compound; functional; remark; result
interface between TiC and GaN(0001); r²SCAN with HSE06 band edges; this method failed its lab check; "electron barrier 1.32 eV; hole barrier 1.84 eV"
PdCu₃(100) (Pm3̄m) covered by ErAs(100) (Fm3̄m); r²SCAN+rVV10; -; "work of separation 2.27 J/m²; shortest distance across 2.55 Å; contact potential -0.85 eV"
amorphous Sr0.6Sc0.4O1.2 on 4H-SiC; r²SCAN with hybrid band edges; "a learned potential made the glass; this method failed a lab check: barrier for electrons"; electron barrier 0.099 eV
interface between Ni and InGaAs₂(001); r²SCAN; -; interface energy 0.67 J/m²
interface between Cr and Ga₂AsSb(001); r²SCAN; -; interface energy 1.61 J/m²
interface between CaAu₅ and ZnSe(001); r²SCAN; -; interface energy -0.39 J/m²
P4/nmm LaCuOS(001) on F-43m GaSb(100); r²SCAN+rVV10; -; "work of separation 1.14 J/m²; shortest distance across 2.28 Å; interface dipole 0.78 eV"
interface between Er₂Pt and 3C-SiC(001); r²SCAN; -; interface energy 1.56 J/m²